DFT results

According to r2SCAN+D3(BJ), WVNbS₈ (Cm) (at 3 GPa) has a first-shell V bond distance (max.) of 2.381 Å and a volume change of -9.436 %.

At the DFT (PBE) level, VHf₂C₃ (C2/m) (+1% uniaxial strain along [010]) shows a first-shell V bond distance (max.) of 2.227 Å and an average transverse strain of -0.206 %.

According to DFT (PBE), VScSi₂ (Pmma) (at 5 GPa) has a first-shell V bond distance (max.) of 2.588 Å and a volume change of -3.919 %.

According to DFT (PBE), WVO₅ (Pmm2) (+4.5% biaxial strain in the (001) plane) has a first-shell V bond distance (max.) of 1.815 Å and an ε⊥ (normal to the (001) plane) of -1.063 %.

According to DFT (PBE), V₂PtP₂Br₂ (C2/m) (+2% uniaxial strain along [100]) has a first-shell V bond distance (max.) of 2.378 Å and an average transverse strain of -0.709 %.

According to DFT (r2SCAN), divanadium hydride (V₂H) (C222) has a first-shell V bond distance (max.) of 1.778 Å.

According to DFT (PBEsol), HfVRe (Imma) (-1% uniaxial strain along [100]) has a first-shell V bond distance (max.) of 2.584 Å and an average transverse strain of 0.322 %.

According to DFT (r2SCAN), VNb₂Ti₃N₆ (Amm2) has a first-shell V bond distance (max.) of 2.106 Å.

At the DFT (PBEsol) level, Sr2InVS6 (Pmm2) shows a first-shell V bond distance (max.) of 2.414 Å.

At the DFT (PBEsol) level, VLiK₂S₄ (Fddd) (-1% biaxial strain in the (001) plane) shows a first-shell V bond distance (max.) of 2.147 Å and an ε⊥ (normal to the (001) plane) of 0.693 %.

According to DFT (r2SCAN), Pt2Mo-type VNi2 (Immm) (-0.5% biaxial strain in the (100) plane) has a first-shell V bond distance (max.) of 2.517 Å and an ε⊥ (normal to the (100) plane) of 0.466 %.

At the rev-vdW-DF2 level, PbV2O6 (C2/m) (+0.5% biaxial strain in the (001) plane) shows a first-shell V bond distance (max.) of 1.694 Å and an ε⊥ (normal to the (001) plane) of -0.169 %.